Computed values

formula, symmetry, theory, remark, calculated band gap [eV], expt.
SnLa2O, Cmcm, HSE06, -, 0.00, -
B2AsP, I-42d, HSE06, -, 1.86, -
SmCsO2, P63/mmc, DD-r²SCANH, 4f levels left out, 5.32, -
Hf2La2O7 pyrochlore, -, G0W0 with spin-orbit coupling, -, 6.42, "Hf2La2O7 (Fd-3m): band gap = 5.6 eV (film, photoconductivity)"